Compound	Symmetry	System	Functional	Remark	Result
Sc3AlO	Pm-3m, #221	-	r2SCAN+rVV10	-	DOS within ~0.2 eV of EF 0.646 states/eV per atom; directionally averaged bare plasma frequency 3.746 eV; orientation-averaged ρλ product 13.29 10⁻¹⁶ Ω m²
ScHfIr2	I4/mmm, #139	-	HISS+SOC	-	DOS within ~0.2 eV of EF 0.216 states/eV per atom; average electron speed at the Fermi level 8.782 10⁵ m/s
Ti3Zn2Al	P4/mmm, #123	-	HSEsol	-	DOS within ~0.2 eV of EF 0.681 states/eV per atom
LaCuSb2	P4/nmm, #129	-	DFT (PBEsol)	doubtful	DOS within ~0.2 eV of EF 0.309 states/eV per atom
TiCu3In4	P4/mmm, #123	-	MS-PBEl	-	DOS within ~0.2 eV of EF 0.510 states/eV per atom
Y2Pt2In	Immm, #71	-	r2SCAN+D3(BJ)	-	DOS within ~0.2 eV of EF 0.517 states/eV per atom
TaCuPtPd	I-4m2, #119	-	hybrid DFT (HSE06)	-	DOS within ~0.2 eV of EF 0.759 states/eV per atom; average electron speed at the Fermi level 2.788 10⁵ m/s
VW2B2	P4/mbm	-	DFT (r2SCAN)	-	DOS within ~0.2 eV of EF 0.420 states/eV per atom
Ru2CoAl4	R-3m, #166	-	DFT-LDA	-	DOS within ~0.2 eV of EF 0.498 states/eV per atom
SrCaAl	P4/nmm, #129	-	HSEsol	-	DOS within ~0.2 eV of EF 0.635 states/eV per atom
PdCu2Sn2	P-6m2, #187	-	DFT (PBEsol)	-	DOS within ~0.2 eV of EF 0.281 states/eV per atom; Hill shear modulus 31.46 GPa; VRH-averaged elastic modulus E 86.26 GPa; C11 158.1 GPa; C12 114.1 GPa; C13 57.77 GPa
LaNiBi2	P4/nmm	-	rev-vdW-DF2	-	DOS within ~0.2 eV of EF 0.716 states/eV per atom
V5Zn	Cmmm, #65	-	DFT (r2SCAN)	-	DOS within ~0.2 eV of EF 1.013 states/eV per atom; directionally averaged bare plasma frequency 4.344 eV; orientation-averaged ρλ product 8.554 10⁻¹⁶ Ω m²
Ta3NbCr2	P4/mmm	-	DFT (PBEsol)	-	DOS within ~0.2 eV of EF 1.056 states/eV per atom; Hill shear modulus 48.21 GPa; VRH-averaged elastic modulus E 134.7 GPa; C11 328.5 GPa; C12 173.8 GPa; C13 162.2 GPa
TiRuCoGa	F-43m, #216	-	DFT (r2SCAN)	-	DOS within ~0.2 eV of EF 0.114 states/eV per atom
TiNbGe4	F222, #22	-	DFT (r2SCAN)	-	DOS within ~0.2 eV of EF 0.333 states/eV per atom; directionally averaged bare plasma frequency 4.383 eV; orientation-averaged ρλ product 17.23 10⁻¹⁶ Ω m²
ZrV3B4	Pmm2, #25	using the ZrTa3B4 cell parameters	hybrid DFT (HSE06)	-	DOS within ~0.2 eV of EF 0.321 states/eV per atom
In2Au4AsBi	I4/mmm, #139	-	MVS	doubtful	DOS within ~0.2 eV of EF 0.432 states/eV per atom
ScTiP2	R-3m, #166	P = 15 GPa	BEEF-vdW	-	DOS within ~0.2 eV of EF 0.469 states/eV per atom; average electron speed at the Fermi level 4.680 10⁵ m/s
Ti2SiGe3	Amm2	-	SCAN	-	DOS within ~0.2 eV of EF 0.804 states/eV per atom
Zr2VFe3	R-3m, #166	P = 8 GPa	DFT-LDA	doubtful: the result may owe much to the strain of another method's geometry	DOS within ~0.2 eV of EF 1.140 states/eV per atom; degree of spin polarisation around EF -16.64 %; maximum spin magnetic moment on a single atom 1.132 Bohr magnetons
LaTaGe	P4/nmm, #129	-	hybrid DFT (HSE06)	-	DOS within ~0.2 eV of EF 0.525 states/eV per atom
AlZrZn2	Amm2, #38	-	DFT (PBEsol)	-	DOS within ~0.2 eV of EF 0.536 states/eV per atom; average electron speed at the Fermi level 4.567 10⁵ m/s; directionally averaged bare plasma frequency 4.648 eV; orientation-averaged ρλ product 12.31 10⁻¹⁶ Ω m²
K3O4Cl	I4/mmm, #139	-	HSEsol	-	DOS within ~0.2 eV of EF 1.079 states/eV per atom; C11 37.53 GPa; C12 22.79 GPa; C13 6.68 GPa; C33 62.93 GPa; C44 -7.41 GPa
Ti3WCu2	P4/mmm, #123	-	DFT (PBEsol)	-	DOS within ~0.2 eV of EF 1.169 states/eV per atom; Hill shear modulus 50.89 GPa; VRH-averaged elastic modulus E 137.7 GPa; C11 215.1 GPa; C12 143.2 GPa; C13 131.3 GPa
Ag2ZnCd	I-4m2, #119	using the Ag2ZnIn cell parameters	DFT-LDA	-	DOS within ~0.2 eV of EF 0.290 states/eV per atom; average electron speed at the Fermi level 12.78 10⁵ m/s
Sc2ZnIn	Fm-3m, #225	-	hybrid DFT (HSE06)	-	DOS within ~0.2 eV of EF 0.523 states/eV per atom; average electron speed at the Fermi level 4.191 10⁵ m/s
MgNbZn2	Fm-3m, #225	-	BEEF-vdW	-	DOS within ~0.2 eV of EF 1.053 states/eV per atom; average electron speed at the Fermi level 2.665 10⁵ m/s; directionally averaged bare plasma frequency 4.319 eV; orientation-averaged ρλ product 10.28 10⁻¹⁶ Ω m²
MgScZn2	Fm-3m, #225	-	DFT (PBEsol)	-	DOS within ~0.2 eV of EF 0.362 states/eV per atom; average electron speed at the Fermi level 7.039 10⁵ m/s; directionally averaged bare plasma frequency 5.522 eV; orientation-averaged ρλ product 12.25 10⁻¹⁶ Ω m²
TiZn	P4/mmm, #123	-	LDA (VWN)	-	DOS within ~0.2 eV of EF 1.055 states/eV per atom; average electron speed at the Fermi level 3.043 10⁵ m/s
V8Au	I4/mmm, #139	(001) plane strained biaxially by -1%	DFT (r2SCAN)	-	DOS within ~0.2 eV of EF 0.947 states/eV per atom; energy relative to the unstrained structure 2.392 meV atom⁻¹; mean in-plane normal stress in the tension-positive convention -2.904 GPa
La6Tl3In	Pmm2, #25	-	hybrid DFT (HSE06)	doubtful	DOS within ~0.2 eV of EF 0.690 states/eV per atom